First-principles data

formula & space group & theory & result \\
\hline
InIr4Sr2Sb3 & P-4m2 & r2SCAN meta-GGA & real part of the relative permittivity at 633 nm -1.7; dielectric loss factor ε″ at 633 nm wavelength 14 \\
Rb4PdP2Se8 & P-1 & r²SCAN+rVV10 & number of 4p electrons per rubidium atom in filled states 6.0; Rb 4p-band center vs. VBM (occupied states) -10.50 eV; number of 4d electrons per palladium atom in filled states 9.0; Pd 4d-band center vs. VBM (occupied states) -2.20 eV; number of 3p electrons per phosphorus atom in filled states 2.9; number of 4p electrons per selenium atom in filled states 4.6 \\
Ca2BaS3 & P-3m1 & r²SCAN+rVV10 & me* in the ab plane 0.43 m_e; electron mass parallel to the c-axis 0.48 m_e \\
AlCr2B6 & P6/mmm & r2SCAN meta-GGA & partial DOS of Cr 3d states at EF per eV and Cr atom 0.58; partial DOS of Al 3p states at EF per eV and Al atom 0.007; partial DOS of B 2p states at EF per eV and B atom 0.072 \\